Calculated properties

[optPBE-vdW] Cu2HgSnTe4 (space group I-42m): formation energy = -0.1 eV per atom
[SG4] Mg2 S5 Se2 Zn5 (space group R3m) (remark: doubtful: it includes the strain energy of another functional's geometry): formation energy = -0.9 eV per atom
[LDA] B4 V1 W1 (space group Pmmm) (remark: doubtful: it includes the strain energy of another functional's geometry): formation energy = -0.5 eV per atom
[PBEsol] potassium hexafluorobromate(V) (KBrF₆) (space group R-3m): formation energy = -1.6 eV per atom
[GAM] As4 Hg1 Mg1 Pb2 (space group I-4): formation energy = 0.2 eV per atom
[r²SCAN] tristrontium tungstate (Sr₃WO₆) (space group C2/m): formation energy = -3.0 eV per atom
[HSE06] RaPdCl6 (space group R-3m): formation energy = -1.2 eV per atom
[r²SCAN] Ba5Sr3Ca2Zn2 (space group Imm2): formation energy = 0.0 eV per atom
[MACE-MPA-0 (machine-learned potential)] Cr2 Fe1 Ni2 Pt1 (space group P4mm): formation energy = 0.0 eV per atom
[r²SCAN] RuNi7Si8 (space group Cm): formation energy = -0.5 eV per atom
[PET-OMAD-S (machine-learned potential)] Al1 Mg1 Zr6 (space group Amm2): formation energy = -0.2 eV per atom
[PBEsol] Al1 As1 P1 Y1 (space group Cm): formation energy = -0.8 eV per atom
[r²SCAN] Ni4 Pd3 (space group Imm2), spins ferromagnetic (remark: doubtful: it includes the strain energy of another functional's geometry): formation energy = 0.0 eV per atom
[r²SCAN] Al2 In2 P1 Sb3 (space group P-4m2): formation energy = -0.3 eV per atom
[HSE06] Co1 Si3 Zr1 (space group Cmmm): formation energy = -0.6 eV per atom
[PBEsol] Au1 Ir4 Sn5 (space group P4/mmm): formation energy = 0.1 eV per atom